First-principles data

When the Al-N pair (Al on Cu's site and interstitial N) in Cu (Fm-3m) (108-site supercell) is calculated with RPBE on rescaled r2SCAN geometries (remark: not checked against measurements; only an order of magnitude, with no vibrational entropy), the log10 of the equilibrium pairing constant (the pairs' concentration over the product of the lone atoms', all per host atom, in dilute solution at 100 °C) is 6.3 and the log10 of the equilibrium pairing constant (the pairs' concentration over the product of the lone atoms', all per host atom, in dilute solution at 400 °C) is 3.8.